Simulation summary

rev-vdW-DF2 run on Rh5SiZn4(110) surface [P4/mmm, No. 123], 8.3 Å film finished: work function Φ = 5.04 eV